* GaS in C2/m: r²SCAN+rVV10 elastic constant (C46) 13.8 GPa